First-principles data

formula & space group & theory & remark & bulk over shear modulus & longitudinal sound speed [km/s] & transverse sound speed [km/s] & mean sound speed [km/s] & Debye temperature [K] & minimum lattice thermal conductivity [W/(m K)] \\
\hline
La$_{4}$IrIn$_{3}$ & P4/mmm & r2SCAN & metallic, and in good metals electrons carry most of the heat & 2.76 & 3.21 & 1.58 & 1.78 & 173 & 0.38 \\
WPt$_{8}$ & I4/mmm & r2SCAN & metallic, and in good metals electrons carry most of the heat & 3.24 & 4.34 & 2.03 & 2.28 & 274 & 0.76 \\